First-principles data

Formula & Symmetry & Case & Theory & Remark & Result \\
\hline
amorphous SiO2 with 4.1 OH per nm² & - & MoOF4 adsorbed on a full inhibitor layer of (dimethylamino)trimethylsilane (bound by SiMe3(NMe2) + H* → SiC3H9* + C2H7N; 2.8 per nm²), less one molecule per cell,, 1.45 nm² cell, gas at 10 Pa & transition-state theory on rev-vdW-DF2//r2SCAN+rVV10 & not checked against measurements; one patch of a glass that a learned potential made; the slab has a lower form; with estimated vibrations & log10 of the equilibrium fractional coverage by the intact molecule at 400 °C, ignoring reactions -8.4 \\
Al$_{0.75}$Sc$_{0.25}$N (wurtzite), Si content 6.25% of cation sites, compensating cation vacancies 2.08% of cation sites & - & 0 GPa, Al$_{32}$Sc$_{12}$Si$_3$N$_{48}$ quasirandom supercell, single configuration & PBEsol & the same calculation in r2SCAN+rVV10 missed its lab check & k_t² 18.1 % \\
GaAs & F-43m & recoiling As atom, bonded to 4 Ga, 144-atom cell at 0 K, kicked along [0.17 -1 0.01], 48° from pointing at a bonded neighbour, on a line that passes 1.6 Å from the Ga atom 4.4 Å ahead, one trajectory after a recoil of 15.7 eV & r2SCAN molecular dynamics & - & recoil atom displacement after 59.62 fs 2.84 angstrom; recoil atom displacement after 91.76 fs 3.52 angstrom; recoil atom displacement after 133.45 fs 3.99 angstrom; recoil atom displacement after 200.95 fs 4.76 angstrom; recoil atom displacement after 305.5 fs 5.37 angstrom; recoil atom displacement after 455.5 fs 4.97 angstrom \\
wurtzite GaN & - & H interstitial defect complexed with an As atom occupying a N lattice site, charge -1, atom: Ga with 1 H at 1.61 Å, 3 N at 1.99 to 2.00 Å and 1 As at 2.30 Å, 1.6 Å from the defect & HSE06 ΔSCF on r2SCAN geometries & such values missed their lab check, which had only other elements & ΔE$_B$(Ga 2p) relative to the perfect crystal -1.12 eV \\
N dangling bond (backed by three Ga) with O in place of the N near the interface of Al2O3 on GaN(0001) & - & distance from interface 2 1.2 Å, within GaN, (000$\bar{1}$) N-face in contact with Al$_2$O$_3$ & r2SCAN & one site in one model; not checked against measurements & passivation reaction energy (negative if exothermic) exchanging atoms with O2 molecules and N2 molecules (Fermi level at mid-gap of GaN) -3.94 eV \\
bond scission of adsorbed AlHI$_2$ that gives AlI$_2$* and H* on copper (111) & - & - & rev-vdW-DF2 & - & TS Al···H distance (bond cleavage) 2.12 angstrom; modulus of the imaginary harmonic frequency of the transition structure on a rigid slab 414 cm⁻¹; net Bader charge of the adsorbate at the transition state 0.22 e; zero-point vibrational energy correction to the forward reaction barrier -0.05 eV \\
gas-phase reaction Hf(NEtMe)(OMe)3 → HfH(OMe)3 + MeN=CHMe & - & - & ωB97M(2)//PBE0-D3(BJ) & not checked against measurements; the saddle lies below the separated products & one-step activation enthalpy at 298 K 164.8 kJ mol⁻¹ \\
m-HfO$_2$ & - & P atom occupying an O lattice site, 4-coordinate O site, mean O–Hf bond length 2.20 Å, spin-only moments 0 μB (charge +3) and 1 μB (charge +2), charge +2 in a higher-lying local minimum & HISS + one-dimensional multiphonon theory with HSE06 coupling & it has rearranged away from the named sites; one charge is never the lowest (negative U); from an extrapolated curve; near or past the s-wave limit, so it only shows fast capture; such values missed their lab check badly, and real capture can be far faster & direct nonradiative multiphonon electron capture cross section at room temperature, initial charge state +3 2.3e-13 cm² \\
clean (111) surface of copper in comparison with amorphous Ta$_2$O$_5$ bearing 4.7 OH per square nanometer & - & initial uptake of (cyclopentadienyl)tris(dimethylamido)hafnium with no inhibitor, p$_{precursor}$ = 10 Pa & transition-state theory on optB88-vdW//r2SCAN+rVV10 (no better than guessing on published processes) & r2SCAN+rVV10 missed its lab check on sticking probabilities; first steps on ideal surfaces, not a film's selectivity; one patch of a glass that a learned potential made; the slab has a lower form; this approach missed its lab check on selectivity; uptake on Cu(111) may be too high; uptake on Ta2O5 may be too high & log10[uptake rate on Cu(111) / uptake rate on Ta$_2$O$_5$] at 150 °C -0.1; log10[uptake rate on Cu(111) / uptake rate on Ta$_2$O$_5$] at 250 °C -0.8; log10[uptake rate on Cu(111) / uptake rate on Ta$_2$O$_5$] at 350 °C -1.6 \\
the reaction Al(CH3)3* → Al(CH3)2* + CH3* on Al/Ni-terminated NiAl(110) precovered with 7.5 Cl per nm² & - & 0.94 nm² cell & optB88-vdW//rev-vdW-DF2 & the same calculation in rev-vdW-DF2 missed its lab check on clean surfaces' barriers; it binds differently on the clean surface & transition-state energy relative to that on the clean surface, both referenced to the gas phase 0.77 eV \\
amorphous In-Ga-Zn-O (In:Ga:Zn = 5:1:3) & - & O atom (bonded to 3 In and 1 Ga; 3.95 Å from the defect) at interstitial H (charge -1; as a hydroxyl; nearest metals Ga at 2.4 Å, Ga at 2.6 Å, Zn at 2.6 Å, In at 2.7 Å and In at 2.8 Å) & r2SCAN & such values missed their lab check; a learned potential made the glass; it may ionize in a larger cell; metals trap two of the electrons, and in HSE06 such forms are almost never as stable as charge +1; includes a lasting rearrangement of the glass & ¹⁷O QCC (C_Q) 2.20 MHz; η$_Q$ 0.22 \\
β-Si$_3$N$_4$(0001) slab terminated by 6.0 NH$_2$ and 6.0 NH per square nanometer of surface & - & N atom (in C7H14HfN3; bonded to 2 C and Hf; accepting an H bond from N) of the adsorbed product of the step N-Hf(C5H5)(NMe2)2* + N2H4 → N-Hf(C5H5)(NMe2)(NHNH2)* + HNMe2 (earlier: HfCp(NMe2)3 binds at N-H and loses NMe2 as HNMe2), areal coverage of 0.67 per square nanometer & PBEsol ΔSCF on r2SCAN+rVV10 geometries & its lab check passed, but had no case like this; the product may have lower forms & N 1s XPS binding energy referred to the vacuum level of the surface before adsorption and calibrated to a single measured peak 401.83 eV; N 1s binding energy shift relative to the substrate peak 1.28 eV \\